Calculated properties

Q: What does r2SCAN+DMFT on the frontier bands at 600 K with U = 4.2 eV and J = 0.5 eV give for cubic BaVO3 (u: 4.2, j: 0.5, bands: r2scan, kelvin: 600)?
A: The instantaneous on-site magnetic moment along a single axis from dynamical mean-field theory applied to the frontier bands is 1.01 μB.

Task: estimate the r2SCAN+DMFT on the frontier bands at 600 K with U = 3.6 eV and J = 0.47 eV result for VO2 in P21/c (u: 3.6, j: 0.47, bands: r2scan, kelvin: 600).
Answer: instantaneous on-site magnetic moment along a single axis from dynamical mean-field theory applied to the frontier bands 1 μB

Task: estimate the r2SCAN+DMFT on the frontier bands at 600 K result for LiMoO3 in R3c (bands: r2scan, kelvin: 600).
Answer: instantaneous on-site magnetic moment along a single axis from dynamical mean-field theory applied to the frontier bands 0.99 μB

Task: estimate the r2SCAN+DMFT on the frontier bands at 600 K result for hexagonal Na2NbSe3 (sodium niobium selenide) in P6_3/mcm, No. 193 (bands: r2scan, kelvin: 600).
Answer: instantaneous on-site magnetic moment along a single axis from dynamical mean-field theory applied to the frontier bands 1.02 μB

Task: estimate the r2SCAN+DMFT on the frontier bands at 600 K result for TiVO4 in P21 (bands: r2scan, kelvin: 600).
Answer: instantaneous on-site magnetic moment along a single axis from dynamical mean-field theory applied to the frontier bands 1 μB

Q: What does r2SCAN+DMFT on the frontier bands at 600 K give for Ti2VO6 in P21/c?
A: The instantaneous on-site magnetic moment along a single axis from dynamical mean-field theory applied to the frontier bands is 0.99 μB.

Q: What does r2SCAN+DMFT on the frontier bands at 600 K give for ZrMoO4 in I41/amd?
A: The instantaneous on-site magnetic moment along a single axis from dynamical mean-field theory applied to the frontier bands is 1.99 μB.

Task: estimate the r2SCAN+DMFT on the frontier bands at 600 K result for monoclinic Sr2MoO4 (strontium molybdenum oxide) in P2_1/c, No. 14.
Answer: instantaneous on-site magnetic moment along a single axis from dynamical mean-field theory applied to the frontier bands 1.99 μB

Q: What does r2SCAN+DMFT on the frontier bands at 600 K give for Ba3VO5 in I4/mcm?
A: The instantaneous on-site magnetic moment along a single axis from dynamical mean-field theory applied to the frontier bands is 1 μB.

Q: What does r2SCAN+DMFT on the frontier bands at 600 K give for orthorhombic Ca2VO4 (calcium vanadium oxide) in Pbca, No. 61 (bands: r2scan, kelvin: 600)?
A: The instantaneous on-site magnetic moment along a single axis from dynamical mean-field theory applied to the frontier bands is 0.99 μB.

Q: What does r2SCAN+DMFT on the frontier bands at 600 K give for tetragonal CrTi2O6 (chromium titanium oxide) in P-42_1m, No. 113 (bands: r2scan, kelvin: 600)?
A: The instantaneous on-site magnetic moment along a single axis from dynamical mean-field theory applied to the frontier bands is 1.99 μB.

Q: What does r2SCAN+DMFT on the frontier bands at 600 K give for tetragonal Ba2ZrMoO6 (barium zirconium molybdenum oxide) in P4/mmm, No. 123 (bands: r2scan, kelvin: 600)?
A: The instantaneous on-site magnetic moment along a single axis from dynamical mean-field theory applied to the frontier bands is 1.95 μB.

Q: What does r2SCAN+DMFT on the frontier bands at 760 K with U = 3.3 eV and J = 0.47 eV give for rhombohedral NaTiSe2 (sodium titanium selenide) in R-3m, No. 166 (u: 3.3, j: 0.47, bands: r2scan, kelvin: 760)?
A: The instantaneous on-site magnetic moment along a single axis from dynamical mean-field theory applied to the frontier bands is 1.01 μB.

Q: What does r2SCAN+DMFT on the frontier bands at 600 K give for Ba3ZrMo2O9 in C2 (bands: r2scan, kelvin: 600)?
A: The instantaneous on-site magnetic moment along a single axis from dynamical mean-field theory applied to the frontier bands is 1.63 μB.

Q: What does r2SCAN+DMFT on the frontier bands at 600 K with U = 2.7 eV and J = 0.26 eV give for orthorhombic Ca2MoO4 (calcium molybdenum oxide) in Pbca, No. 61 (u: 2.7, j: 0.26, bands: r2scan, kelvin: 600)?
A: The instantaneous on-site magnetic moment along a single axis from dynamical mean-field theory applied to the frontier bands is 1.94 μB.

Task: estimate the r2SCAN+DMFT on the frontier bands at 600 K result for trigonal Na3Nb2Se6 (sodium niobium selenide) in P-31m, No. 162 (bands: r2scan, kelvin: 600).
Answer: instantaneous on-site magnetic moment along a single axis from dynamical mean-field theory applied to the frontier bands 0.71 μB